TiN(111), with a full layer of O in the places of the next N, surface Ti atom (bonded to 3 O and 3 N; 0.9 Å below the surface's top heavy atom; one of 12 alike)
functional: r²SCAN+rVV10
remark: an idealized termination
titanium–oxygen bond length: 1.96 angstrom
Ti-N bond length (min): 2.12 angstrom
largest bond length d(Ti–N): 2.13 angstrom